Computed values

r2SCAN+rVV10 run on cadmium oxide (No. 194) finished: crystal density = 7.04 g/cm³, atomisation energy per atom = 3.33 eV atom⁻¹; vs experiment: CdO (cubic, Fm-3m): density 8150 kg/m³ (298 K), cohesive energy 3.1916 eV per atom (0 K)
DFT (r2SCAN) run on potassium europium manganese oxide (KEuMn2O6) (No. 123) finished: crystal density = 6.16 g/cm³, energy relative to competing phases = 42 meV per atom, atomisation energy per atom = 4.96 eV atom⁻¹, electronic DOS g(EF) = 0.07 per eV per atom
r2SCAN+rVV10 run on Bi2GeTe4 (R-3m) finished: crystal density = 7.31 g/cm³, atomisation energy per atom = 2.93 eV atom⁻¹; vs experiment: density 7.54 g/cm³ (hexagonal, experimental density)
r2SCAN+rVV10 run on CsK2Au3S3 (Cmcm) finished: crystal density = 5.81 g/cm³, energy relative to competing phases = 11 meV per atom, atomisation energy per atom = 3.43 eV atom⁻¹
r2SCAN+U run on VWO4 (Cmmm) finished: crystal density = 7.57 g/cm³, energy relative to competing phases = -20 meV per atom
DFT (r2SCAN) run on intermetallic PdPtBe2 (No. 4) finished: crystal density = 11.38 g/cm³, energy relative to competing phases = 121 meV per atom, atomisation energy per atom = 4.92 eV atom⁻¹, electronic DOS g(EF) = 0.31 per eV per atom
DFT (r2SCAN) run on γ-magnesium orthogermanate finished: crystal density = 4.39 g/cm³, energy relative to competing phases = -20 meV per atom, atomisation energy per atom = 5.22 eV atom⁻¹; vs experiment: density 4.389 g/cm³ (spinel, single crystal, 298 K)
DFT (r2SCAN) run on Mo2O5 (I41/amd) finished: crystal density = 5.02 g/cm³, atomisation energy per atom = 5.68 eV atom⁻¹, electronic DOS g(EF) = 0.285 per eV per atom
r2SCAN+rVV10 run on CsMnSbSe3 (No. 36) finished: crystal density = 4.94 g/cm³, energy relative to competing phases = 37 meV per atom, atomisation energy per atom = 3.38 eV atom⁻¹
DFT (r2SCAN) run on potassium cobalt arsenide (KCoAs) (No. 129) finished: crystal density = 3.55 g/cm³, atomisation energy per atom = 3.14 eV atom⁻¹, electronic DOS g(EF) = 0.575 per eV per atom
r2SCAN+D4 run on IrTeBr (No. 186) finished: crystal density = 8.51 g/cm³, energy relative to competing phases = 38 meV per atom
DFT (r2SCAN) run on zirconium copper zinc phosphide (ZrCu2Zn3P4) (No. 10) finished: crystal density = 5.34 g/cm³, energy relative to competing phases = 51 meV per atom, atomisation energy per atom = 3.62 eV atom⁻¹, electronic DOS g(EF) = 0.07 per eV per atom